Q: What does PBE give for orthorhombic SrHg2Si2 [Imm2] (+2.4% biaxial strain in the (001) plane, other dimensions held)?
A: The average nearest-neighbor distance is 2.744 Å, the d_min(Si–first shell) is 2.476 Å and the d_max from Si to its first coordination shell is 2.820 Å.

Q: What does PBE give for Ni2SiAl [P4/mmm] (on the lattice of Ni2GaAl)?
A: The average nearest-neighbor distance is 2.516 Å and the average nearest-neighbor distance at the 8-coordinate Si site is 2.516 Å.

Task: estimate the PBEsol result for pyrochlore Cd2Ta2O7 (+4.5% biaxial strain in the (110) plane, other dimensions held).
Answer: average nearest-neighbor distance 2.082 Å, d_min(O–first shell) 1.961 Å and d_max from O to its first coordination shell 2.354 Å

Task: estimate the PBEsol result for monoclinic ordered In0.25Ga0.375Al0.375N [Pm] (-1.5% biaxial strain in the (001) plane, other dimensions held).
Answer: average nearest-neighbor distance 1.919 Å, d_min(N–first shell) 1.854 Å and d_max from N to its first coordination shell 2.159 Å

Task: estimate the r2SCAN+rVV10 result for hexagonal InBN2 [P-6m2] (on the lattice of GaBN2).
Answer: average nearest-neighbor distance 1.691 Å and average nearest-neighbor distance at the 3-coordinate In site 1.691 Å

Task: estimate the PBEsol result for orthorhombic WMo2 [Fmmm] (+2.4% shear strain between [100] and [001]).
Answer: average nearest-neighbor distance 2.684 Å, d_min(W–first shell) 2.692 Å and d_max from W to its first coordination shell 2.752 Å

Q: What does PBEsol give for AgVS2 [C2/m] (on the lattice of AgCrS2)?
A: The average nearest-neighbor distance is 2.322 Å and the average nearest-neighbor distance at the 6-coordinate V site is 2.367 Å.

Q: What does PBEsol give for Rb2Ag8Te3Se3 [Pmm2] (on the lattice of Cs2Ag8Te3Se3)?
A: The average nearest-neighbor distance is 2.814 Å and the average nearest-neighbor distance at the 20-coordinate Rb site is 4.056 Å.